Calculated properties

formula & symmetry & case & theory & E$_{form}$ [eV] \\
\hline
C$_2$HfSi & P$\bar{4}$m2, #115 & V$_\text{Hf}^{0}$, 32-atom cell, from the pure elements & r2SCAN meta-GGA & 4.67 \\